Computed values

With HSE06 (partly with r2SCAN force constants) + T-matrix and Boltzmann transport, we obtain for the point defect Ir_Al in wurtzite AlN [P63mc] (defect conc. 1E20/cm3, q = -1, 3 unpaired e⁻, excl. free-carrier scattering) (remark: the same calculation in r2SCAN missed its lab check on dopants that give free carriers; leaves out scattering by the defect's spin or reorientation) a mean phonon-defect scattering rate at 2 THz (mass perturbation only) of 8.5 ns⁻¹, a mean phonon-defect scattering rate at 3 THz (mass perturbation only) of 170 ns⁻¹, a mean phonon-defect scattering rate at 4 THz (mass perturbation only) of 510 ns⁻¹, a mean phonon-defect scattering rate at 6 THz (mass perturbation only) of 84 ns⁻¹, a mean phonon-defect scattering rate at 8 THz (mass perturbation only) of 58 ns⁻¹ and a mean phonon-defect scattering rate at 12 THz (mass perturbation only) of 76 ns⁻¹.

Calculations on wurtzite GaN co-doped with Ca (16.7% of cation sites) and Si (16.7% of cation sites) ((0001) film, 0% biaxial strain, one Ga32Ca8Si8N48 SQS, lowest-barrier unconstrained switching path found, 48 f.u.) with DFT (LDA) (remark: not checked against measurements) yield a polarization switching barrier of 86.5 meV per formula unit.